Computed values

compound; space group; system; theory; remark; electron effective mass [m_0]; expt.
monoclinic K2PdHg2Cl8; C2/m; under biaxial strain of +1.5% in the (100) plane; LDA; doubtful: it relaxed to a cell whose proportions differ from the given one's by over 8%; 1.87; -
trigonal In3Al3P2As4; P3m1; under biaxial strain of +0.75% in the (0001) plane; r2SCAN; -; 0.09; -
trigonal TlMgSbBr6; P312; under 1 GPa; v2-sregTM; -; 1.07; -
Nb2O5; C2/m; +3.38% shear strain between [100] and [010]; rSCAN; -; 0.75; Nb2O5 (α): electron mass = 4 m_e (oxygen-deficient, n-type, Seebeck effect)
tetragonal CS2; P42/mnm; -; HSE06+D3; -; 1.54; -
orthorhombic Si3GeC2; Cmc21; -; r2SCAN; -; 0.31; -
trigonal BeZn2Se2Te; P3m1; under biaxial strain of +1.5% in the (10-10) plane; TM; -; 0.14; -
trigonal Ba3SrNb2O9; P-3m1; +4.5% shear, axes [0001] and [11-20]; PBEsol; doubtful; 0.77; -
orthorhombic Y3NbO7; Cmcm; under biaxial strain of +2.4% in the (001) plane; HSE06; doubtful; 1.27; -
Cd3HgSeS3; Ima2; -; r2SCAN; -; 0.09; -
triclinic C5H9Br4Hg2NO2; P1; -; r2SCAN+D3(BJ); -; 0.87; -
orthorhombic SrPtH4; Immm; +3.38% shear, axes [001] and [100]; r2SCAN-L; -; 0.31; -
rhombohedral NiCdF6; R-3; under uniaxial strain of +2% in the [0001] direction, other dimensions fixed; PBEsol; doubtful: two programs disagree under PBEsol; 3.62; -
tetragonal CaSb2O4; I4/mmm; in the CaIn2O4 lattice; PBEsol; -; 0.33; -
tetragonal Na2UF8; I4/mmm; -; MGGAC; doubtful; 5.66; -
monoclinic C6Cl4S4; P21/c; under uniaxial strain of +2.4% in the [001] direction, other dimensions fixed; rVV10; -; 1.47; -
As3Cl14Br; I4/m; -; r2SCAN; -; 0.44; -
monoclinic Cs4CdZnGe2; C2/m; under biaxial strain of -3% in the (001) plane; r2SCAN; -; 0.53; -
rhombohedral RaSnCl6; R-3; -; PBEsol; -; 0.61; -
monoclinic Sn3O4; P21/c; -; r2SCAN+rVV10; -; 0.52; -
monoclinic ZrSn2PtSe8; P2/m; -; BEEF-vdW; -; 0.52; -
monoclinic C4O2Se4; P21/c; under biaxial strain of +0.75% in the (010) plane; EV93; -; 2.06; -
Na5AgAs2S8; Pm; -0.75% uniaxial strain along [010]; r2SCAN; doubtful; 0.46; -
LaCrS3; R-3; -; PBEsol; -; 0.62; -